Computed values

SrCo<sub>2</sub>As<sub>2</sub> (space group I4/mmm), +2.25% shear, axes [001] and [110] by DFT-PBEsol => average nearest-neighbor distance 2.476 Å, minimum first-shell distance around Co 2.302 Å, maximum first-shell bond length around cobalt 2.309 Å
CdPtSe<sub>2</sub> (space group P-3m1), lattice parameters set to MnPtSe<sub>2</sub> values by DFT-PBE => average nearest-neighbor distance 2.621 Å, average distance from the Cd site to its 8 nearest neighbors 2.782 Å
LaSc<sub>2</sub>S<sub>4</sub>I (space group P4/mmm), -3% axial strain along [100] at fixed cross-section by DFT-PBEsol => average nearest-neighbor distance 2.553 Å, minimum first-shell distance around Sc 2.444 Å, maximum first-shell bond length around scandium 2.769 Å
ZrTaC<sub>2</sub> (space group P4/mmm), +6.75% shear, axes [001] and [110] by DFT-PBEsol => average nearest-neighbor distance 2.266 Å, minimum first-shell distance around C 2.266 Å, maximum first-shell bond length around carbon 2.279 Å